Computed values

* the gas-phase ligand exchange Ir(Me-amd)(CO)2 + Al(CH3)3 → Ir(CH3)(CO)2 + Al(Me-amd)(CH3)2, Me-amd: N,N'-dimethylacetamidinate: r2SCAN-D4 on a saddle from the learned potential OrbMol-v2 (remark: not checked against measurements; DFT didn't confirm this saddle) transition-state electronic energy relative to the separated reactants (singlet path, step 2 of 2) -141.4 kJ/mol
* addition OsO$_4$(g) + BCl$_3$(g) → OsO$_3$(BCl$_2$O)Cl(g): PBE0-D3(BJ) on a saddle from the learned potential OrbMol-v2 (remark: not checked against measurements; DFT didn't confirm this saddle) transition-state electronic energy relative to the separated reactants (singlet path, step 2 of 2) 42.1 kJ/mol